Simulation summary

Calculations on CaPdGe(010) (P2_1/c) (thickness t = 8.6 Å) with HSE06 yield a calculated energy band gap of 0.00 eV.
With PBEsol, we obtain for PbTe (Cmcm) a calculated energy band gap of 0.00 eV. Experiment gives PbTe (phase not stated) a band gap of 0.29 eV (298 K, direct, at L, optical absorption).
With LDA, we obtain for Ca2YGa6 (P6/mmm) a calculated energy band gap of 0.00 eV.
With HSE06, we obtain for Nb3Rh7 (C2/m) a calculated energy band gap of 0.00 eV.
Calculations on HfTi3Ga2(010) (Pmc2_1) (thickness t = 8.3 Å) with HSE06 yield a calculated energy band gap of 0.00 eV.
Calculations on Mg4Pd5Au (P4/mmm) with HSE06 yield a calculated energy band gap of 0.00 eV.
Calculations on La2AsTe (Pmmn) with HSE06 yield a calculated energy band gap of 0.00 eV.
Calculations on AgGaSTe (I2_12_12_1) with HSE06 yield a calculated energy band gap of 1.56 eV.